First-principles data

Calculations on PtPd7 [Cmmm] (+3% uniaxial strain along [001]) with r2SCAN yield a longest center-to-vertex distance in the Pd coordination polyhedron of 2.800 Å and a ⟨ε⊥⟩ of -1.215 %.